First-principles data

Task: estimate the r2SCAN result for model 2 of the a-SiO2/a-InGaZnO4 interface with a nearby O vacancy and added H (1.3 Å from interface 2 on the amorphous InGaZnO4 side) (remark: one site in one model; a lower structure may be missing; the passivant doesn't stay bonded at the defect; its depth differs with its charge; not checked against measurements).
Answer: H binding energy relative to interstitial H 5.0 Å into a-InGaZnO4, positive if bound, EF at the VBM of a-InGaZnO4 0.86 eV and E_bind (> 0 if bound) relative to interstitial H 5.0 Å into amorphous InGaZnO4, EF at CBM (a-InGaZnO4) 0.86 eV